trigonal Ge2Ga2Te5 (P-3m1), on the lattice of Ge2Sc2Te5 by rVV10 → near-Fermi-level density of states (DOS, window half-width ≈ 0.2 eV) 0.442 states/eV per atom
tetragonal PbLaScO4 (I4mm) by PBEsol → calculated minimum vertical band gap 2.068 eV
BaAl2ZrSe6 (I-42m) by PBE → formation energy -0.96 eV/atom
monoclinic TaMoAs2I2 (Cm), +2% uniaxial strain along [010], other dimensions held by PBE+D3(BJ) → strain energy Es 3.675 meV/atom, applied uniaxial stress (σ > 0 for tension) 2.665 GPa